near-interface Ge dangling bond (back-bonds to 2 Ge, 1 O) with its Ge replaced by Sb, Al$_2$O$_3$ on Ge(001), 0.8 Å deep in Ge, interface 1, top Al$_2$O$_3$/Ge(001) interface by DFT (r2SCAN) (remark: one site in one model; not checked against measurements) → passivation reaction energy (negative if exothermic) exchanging atoms with rhombohedral Sb and Ge (Fermi level at mid-gap of Ge) -0.03 eV